Task: estimate the r2SCAN result for YMg2SnN in P4/mmm.
Answer: permittivity at 633 nm (ε1) 14 and permittivity at 633 nm (ε2) 14

Q: What does r2SCAN give for Ca2La3Pt2 in C2/m?
A: The permittivity at 633 nm (ε1) is -7.8 and the permittivity at 633 nm (ε2) is 13.

Task: estimate the r2SCAN result for Ba3Mg7Ga4 in C2/m.
Answer: permittivity at 633 nm (ε1) -5.6 and permittivity at 633 nm (ε2) 16

Q: What does r2SCAN give for Lu2MgGe2 in P4/mbm?
A: The permittivity at 633 nm (ε1) is 12 and the permittivity at 633 nm (ε2) is 20.

Task: estimate the r2SCAN result for LaMg2Pt4Al in R-3m.
Answer: permittivity at 633 nm (ε1) -14 and permittivity at 633 nm (ε2) 19

Q: What does r2SCAN give for Cu3Ga in P6_3/mmc?
A: The permittivity at 633 nm (ε1) is -12 and the permittivity at 633 nm (ε2) is 5.0.

Q: What does r2SCAN give for YPt2Si2 in Fmmm?
A: The permittivity at 633 nm (ε1) is -0.67 and the permittivity at 633 nm (ε2) is 15.

Q: What does r2SCAN give for CaLa2Au3 in Cmmm?
A: The permittivity at 633 nm (ε1) is -7.2 and the permittivity at 633 nm (ε2) is 13.